sulfur at the Σ5 (210)[001] symmetric tilt grain boundary in bcc molybdenum, replacing molybdenum 0.6 Å from the grain-boundary plane, one solute atom for every 0.89 nm² | r²SCAN (remark: this method missed its lab check; the solute relaxes over 1 Å off that site) | segregation energy relative to a substitutional site in bulk Mo (negative = favorable segregation): -2.65 eV